First-principles data

Formula, Symmetry, Method, Remark, Result
MgCuSbSe3, "P21/m, No. 11", DFT-r2SCAN, -, states at the Fermi level 0.19 per eV per atom
NiFe5, "P4/mmm, No. 123", DFT-r2SCAN, -, "electrons per atom (filled shells, Fe 3d) 6.7; band centre from the Fermi level (filled shells, Fe 3d) -2.66 eV; electrons per atom (filled shells, Ni 3d) 8.8; band centre from the Fermi level (filled shells, Ni 3d) -2.36 eV"
Bi3Ga2Au4, "C2/m, No. 12", DFT-r2SCAN, -, resistivity times mean free path along worst axis 15.2 ×10⁻¹⁶ Ω m²
CaBa2Te3, "Fddd, No. 70", r2SCAN+rVV10, -, distance to the next valence band 0.00 eV
Ga6PdMg2, "C2/m, No. 12", DFT-r2SCAN, -, permittivity at 633 nm (ε1) -19; permittivity at 633 nm (ε2) 30
BaAsH, "P21/m, No. 11", r2SCAN+rVV10, -, field gradient Vzz (Ba) -0.75 ×10²¹ V/m²; field gradient's asymmetry (Ba) 0.29; quadrupole coupling size (Ba) 4.29 MHz; highest NQR line (Ba) 2.18 MHz; field gradient Vzz (As) 27.9 ×10²¹ V/m²; field gradient's asymmetry (As) 0.00
AlAuBa2, "R3m, No. 160", r2SCAN+rVV10, -, mean Bader charge (Ba) 0.83 e; mean Bader charge (Au) -2.20 e; mean Bader charge (Al) 0.54 e
Ni2MnGa, Fm-3m, DFT-r2SCAN, -, interband ε2 (3 eV) 8.0; interband ε2 (5 eV) 7.0
ZrLiCsSe3, "P21/m, No. 11", r2SCAN+rVV10, -, "electrons per atom (filled shells, Cs 5p) 6.0; band centre from the valence band top (filled shells, Cs 5p) -8.12 eV; electrons per atom (filled shells, Zr 4d) 2.6; electrons per atom (filled shells, Se 4p) 4.9; band centre from the valence band top (filled shells, Se 4p) -1.84 eV"
Ag2Au2In, C2/c, DFT-r2SCAN, -, reflectance (450 nm) 64 %; reflectance (550 nm) 78 %; reflectance (633 nm) 84 %; reflectance (650 nm) 84 %
PdAu5Zn4, P4/mmm, DFT-r2SCAN, -, states at the Fermi level 0.28 per eV per atom
MgPt6Ga, P4/mmm, DFT-r2SCAN, "metallic, and in good metals electrons carry most of the heat", electronic thermal conductivity by Wiedemann Franz at 300 K 32 W/(m K); bulk over shear modulus 2.61; longitudinal sound speed 4.39 km/s; transverse sound speed 2.21 km/s; mean sound speed 2.48 km/s; Debye temperature 299 K; minimum lattice thermal conductivity 0.80 W/(m K)